Crystal, Space group, Method, Result
AgNi4Y, #216, r2SCAN meta-GGA, colour CIELAB (L*) 84; colour CIELAB (a*) -2; colour CIELAB (b*) 11; colour CIELAB (C*) 11
USc3Rb4Se8, #166, r²SCAN+rVV10, "electrons per atom (filled shells, Se 4p) 4.9; band centre from the Fermi level (filled shells, Se 4p) -3.59 eV"
Rb2PoBr2Cl4, #87, r²SCAN+rVV10, electron density of states mass 1.9 m_e; effective density of conduction states at 300 K 6.8e+19 per cm³; distance to the next conduction band 0.67 eV; hole mass 1.8 m_e; hole density of states mass 2.1 m_e; effective density of valence states at 300 K 7.7e+19 per cm³
PtSr2SbO6, #12, r2SCAN meta-GGA, elastic constant (C44) 87.9 GPa; elastic constant (C55) 30.4 GPa; elastic constant (C66) 24.9 GPa; elastic constant (C15) 2.3 GPa; elastic constant (C25) 5.3 GPa; elastic constant (C35) 36.9 GPa
ThMo2Si2C, P4/mmm, r2SCAN meta-GGA, colour CIELAB (L*) 76; colour CIELAB (a*) 7; colour CIELAB (b*) 4; colour CIELAB (C*) 8
W2O11P2, #58, r²SCAN shifted to the HSE06 gap, onset of direct absorption at 1 per μm 3.92 eV; calculated onset above band gap 0.05 eV; onset of direct absorption at 10 per μm 4.48 eV; direct absorption at 589 nm 0.00 per μm; efficiency of an ideal solar cell 0.5 μm thick by direct absorption 0.1 %
KCeP4O12, P21/c, r²SCAN+U, volume 14.0 Å³/atom
ZrV6Ga6, Immm, r2SCAN meta-GGA, bulk modulus 115 GPa